| formula | symmetry | case | method | remark | result |
|---|---|---|---|---|---|
| amorphous SiO2 with a surface concentration of 1.4 free –OH sites/nm² | - | etch step (*O)3SiF + HF(g) + HF(g) → (*O)2SiF2 + *OH + HF(g) (HF breaking the Si-O back bond, with a second HF as the proton's relay), Si site, starting coordination 1 F (1.58 Å) + 3 O (1.62, 1.64, 1.66 Å), rupture of the 1.66 Å bond, lateral cell area 1.45 nm² | transition-state theory on HSE06-D3(BJ)//r2SCAN+rVV10 with a ωB97M-V cluster correction | r2SCAN+rVV10 missed its lab check on barriers; a lower adsorbed state, with the proton already passed, may exist; one patch of a glass that a learned potential made; one site of one small amorphous model; the surface is metastable, as it has a lower form | log10 of the rate constant of crossing the barrier in s⁻¹ (from the adsorbed state, 25 °C) -4.7; log10 of the rate constant of crossing the barrier in s⁻¹ (from the adsorbed state, 250 °C) 2.8; log10 of the rate constant of crossing the barrier in s⁻¹ (from the adsorbed state, 600 °C) 6.7 |
| amorphous InGaZnO4 | - | O atom (bonded to 2 In and 2 Zn; 3.26 Å from the defect) at an O vacancy holding two H (charge +2; as one H on metal and a hydroxyl; the missing O was bonded to 2 In, 1 Ga and 1 Zn; nearest metals Ga at 2.0 Å, In at 2.2 Å, Zn at 2.5 Å, In at 2.5 Å and Zn at 3.2 Å) | HSE06 on r2SCAN geometries | such values missed their lab check; a learned potential made the glass | quadrupole coupling C_Q of ¹⁷O 2.47 MHz |
| gaseous CFBr | - | name: bromofluoromethylene | ωB97X-D3(BJ) | - | C-F distance 1.292 Å; C-Br distance 1.916 Å; Br-C-F angle 107 degrees |
| monoclinic HfO2 | P2_1/c, no. 14 | tungsten replacing hafnium (W_Hf), net spin moment: 0 μB for charge +2, 1 μB for charge +1 | HSE06 | from an extrapolated curve; such barriers missed their lab check, and real ones can be far lower | classical capture barrier from the configuration-coordinate curves (electron capture at charge +2) 1.05 eV |
| TaInS2 | P6_3/mmc, no. 194 | r2SCAN lattice parameters and atomic positions | r2SCAN | without dispersion, so weakly bound layers or chains may lie too far apart | ballistic conductance per area (across the (0001) plane) 0.215 ×10¹⁵ S/m²; ballistic conductance per area (across the (10-10) plane) 0.375 ×10¹⁵ S/m²; ballistic conductance per area (across the (11-20) plane) 0.370 ×10¹⁵ S/m²; ballistic conductance per area (across the (10-11) plane) 0.379 ×10¹⁵ S/m² |
| amorphous Si3N4 with 4.3 NH2 and 4.3 NH per nm² | - | etch step (*N)3SiF + H2O(g) → (*N)2SiF(OH) + *NH (H2O breaking the Si-N back bond), at the Si that starts bonded to F at 1.61, N at 1.74, N at 1.74 and N at 1.75 Å, whose 1.74 Å bond breaks, 1.16 nm² cell | r2SCAN+rVV10 | its edge-sharing tetrahedra may be unusually reactive; one patch of a glass that a learned potential made; one site of one small amorphous model; the surface is metastable, as it has a lower form | change in the cell's outward dipole (with the products adsorbed, from the surface before the step) -0.18 e Å |
| the gas-phase dissociative electron attachment e⁻ + GeCl2(C2H4) → GeCl2⁻ + C2H4 | - | - | ωB97M-V//ωB97X-D3(BJ) | not checked against measurements | thermochemical threshold energy at 0 K -1.17 eV |
| pristine Mo(110) | - | surface Mo atom (bonded to 10 Mo, and to N of the adsorbate; 0.1 Å above the adsorbate-free surface's top heavy atom; one of 2 alike) beside intact adsorbed imidazole, areal coverage of 0.89 per square nanometer | RPBE ΔSCF on r2SCAN+rVV10 geometries | its lab check passed, but had no case like this | core-level Mo 3d5/2 binding energy (from the Fermi level, calibrated to one measured line) 227.81 eV; core-level Mo 3d5/2 binding-energy shift (relative to the substrate's own line) -0.08 eV |
| non-crystalline In–Ga–Zn oxide with [In]:[Ga]:[Zn] = 5:1:3 | - | O atom (bonded to 2 In and 1 Ga; 2.87 Å from the defect) at an O vacancy holding two H (charge 0; as two H on metals; the missing O was bonded to 2 In and 1 Zn; nearest metals In at 2.1 Å, In at 2.1 Å, Zn at 2.2 Å, In at 3.2 Å and Zn at 3.2 Å) | HSE06 on r2SCAN geometries | such values missed their lab check; a learned potential made the glass; the sign means little, as η is near 1 | quadrupole coupling C_Q of ¹⁷O 4.16 MHz |
| IrAl | Pm-3m | Cl trapped at a vacancy of Ir | RPBE on rescaled r2SCAN geometries | not checked against measurements; the real crystal is probably full of vacancies, unlike this ideal one; the small cell strains the interstitial, raising its energy | log10 of the vacancies per host atom needed to trap half of the Cl (100 °C) -58.2; log10 of the vacancies per host atom needed to trap half of the Cl (400 °C) -32.7; log10 of the vacancies per host atom needed to trap half of the Cl (800 °C) -20.9 |
| clean Ge/Si(001)-(2×1) surface with three Ge layers on top | - | reaction SiH2Cl2(g) → SiH2Cl* + Cl* (dissociative adsorption; the two halves go to facing atoms of two dimer rows) at whichever two nearby dimer atoms give the lowest path (bare Ge and bare Ge), 2.36 nm² simulation cell | r2SCAN+rVV10 | not checked against measurements | adsorption energy before reaction (negative if bound) -0.46 eV; reaction energy (from the separated reactants to the product) -1.13 eV |
| BN | F-43m, no. 216 | carbon replacing boron (C_B), net charge +1 e | r2SCAN | - | distance from C to N (the 4 nearest N) 1.51 Å; stretching force constant between C and N (the 4 nearest N) 8.0 eV/Å² |
| bare (110) face of RuAl | - | C atom (in C14H17Ru; bonded to H and 2 C, and to 2 Ru of the surface) of reacted Ru(EtCp)2 (split into C14H17Ru (on Al and Ru) and H (on Ru)), areal coverage of 1.00 per square nanometer | r2SCAN+rVV10 | other products may be lower | bond length C-H 1.21 Å; shortest bond length C-C 1.47 Å; longest bond length C-C 1.50 Å; shortest bond length C-Ru (to the surface) 2.13 Å; longest bond length C-Ru (to the surface) 2.33 Å; height above the adsorbate-free surface's top heavy atom 1.8 Å |
| SiGe (F-43m) with B on 0.926% of the Si sites (2.2×10²⁰ cm⁻³) | - | ordered alloy, periodic array of neutral dopants, at the undoped r2SCAN lattice, no spin-orbit coupling | LAK on r2SCAN geometries | not checked against measurements | energy of the conduction valley at L relative to the band edge (undoped host) 0.450 eV; change on doping in the energy of the conduction valley at L relative to the band edge -0.008 eV |
| otherwise H-covered 4H-SiC(000-1) | - | reaction SiH3* + H* → SiH2* + H2(g) (elimination from an adsorbed fragment; the group's H leaves with the other site's H) at two neighbouring top atoms (C-SiH3 and C-H), 0.98 nm² cell | transition-state theory on rev-vdW-DF2//r2SCAN+rVV10 | not checked against measurements | log10 of the rate constant of crossing the barrier in s⁻¹ (1100 °C) 0.3; log10 of the rate constant of crossing the barrier in s⁻¹ (1350 °C) 2.3; log10 of the rate constant of crossing the barrier in s⁻¹ (1600 °C) 3.8 |
| wurtzite Al0.67Sc0.33N with B on 8.33% of the cation sites | - | stress-free, one quasi-random Al28Sc16B4N48 cell, single domain | r2SCAN+rVV10 | not checked against measurements | piezoelectric constant e33 2.15 C/m²; piezoelectric constant e31 -0.80 C/m²; piezoelectric constant e15 -0.26 C/m²; piezoelectric constant e31,f of a clamped film -2.17 C/m² |
| AlTiN2 | I4_1/amd, no. 141 | interstitial silver diffusion, chemically ordered alloy | r2SCAN | - | Bader charge of Ag (at the transition state) 0.09 e; magnetic moment of Ag (at the transition state) 0.0 μB; relaxation volume (at the transition state) 27.4 Å³; shortest Ag-N distance (at the transition state) 1.95 Å; shortest Ag-Al distance (at the transition state) 2.05 Å; shortest Ag-Ti distance (at the transition state) 2.24 Å |
| non-crystalline In–Ga–Zn oxide with [In]:[Ga]:[Zn] = 1:4:1 | - | Ga atom (bonded to 5 O; 3.67 Å from the defect) at interstitial H (charge -1; as a hydroxyl; nearest metals Ga at 2.4 Å, Ga at 2.5 Å, Ga at 2.9 Å, In at 3.1 Å and Ga at 3.3 Å) | HSE06 on r2SCAN geometries | such values missed their lab check; a learned potential made the glass; metals trap two of the electrons, and in HSE06 such forms are almost never as stable as charge +1 | quadrupole coupling C_Q of ⁷¹Ga 15.1 MHz |
| otherwise clean Si(001)-2×1 | - | reaction BCl* → B* + Cl* (decomposition of an adsorbed fragment; the group's Cl moves to a surface Si atom that is bonded to its site) bridging neighbouring atoms of two dimers in one row (Si and Si), 2.36 nm² cell | transition-state theory on HSE06-D3(BJ)//r2SCAN+rVV10 | r2SCAN+rVV10 missed its lab check on barriers; a state with two lone dangling bonds may have a lower, spin-polarized form; the surface rearranged as it relaxed | log10 of the rate constant of crossing the barrier in s⁻¹ (400 °C) 2.0; log10 of the rate constant of crossing the barrier in s⁻¹ (600 °C) 4.5; log10 of the rate constant of crossing the barrier in s⁻¹ (800 °C) 6.0; log10 of the rate constant of crossing the barrier in s⁻¹ (1000 °C) 7.1 |
| chlorine atom replacing aluminum at the Σ3 [1-10](111) symmetric tilt grain boundary in NiAl of CsCl type | - | most compressed Al substitutional site, solute coverage 1/0.57 nm⁻² | r2SCAN | not checked against measurements | segregation energy from a substitutional site in bulk NiAl (negative if bound) -0.44 eV |
| CO2* decomposition into CO* and O* on ruthenium (0001) precovered with 9.8 CO nm⁻² | - | periodic surface cell of 1.02 square nanometres | harmonic transition-state theory on RPBE//rev-vdW-DF2 | the barrier may be too high, as the path starts above the reactants' lowest state | log10 of the backward rate constant in s⁻¹ (300 °C, per site at unit coverages) 1.2 |
| PdLi2Sb | F-43m, no. 216 | - | r2SCAN + Boltzmann transport with electron-phonon scattering | this method missed its lab check | phonon-limited resistivity at 295 K 14.1 μΩ cm; electron mean free path at 295 K, as ρλ over the phonon-limited resistivity 8.30 nm |
| MgO | - | hydrogen-hydrogen pair (H_i–H_i), charge 0, C3v symmetry, local vibrational mode: the 3rd highest of 4, mainly a rattling of the whole H2 molecule, 2-fold degenerate | r2SCAN | the structure may be metastable in r2SCAN; the structure changed as it relaxed | share of the mode's kinetic energy (on one of the defect's two H) 0.72; share of the mode's kinetic energy (on the other of the defect's two H) 0.19 |
| bare Cu(111) surface | - | reaction Ta(NMe2)5 → Ta(NMe2)4* + NMe2* (Ta(NMe2)5 = pentakis(dimethylamido)tantalum) at a full inhibitor layer of acetylacetone (enol) (bound by Hacac → C5H7O2* + ½ H2; 2.7 per nm²), 1.48 nm² periodic slab model | r2SCAN+rVV10 | not checked against measurements; a product has no bond to the surface, and might desorb; the inhibitors move aside, over an unknown barrier | reaction energy (from the separated reactants to the adsorbed products) 1.02 eV |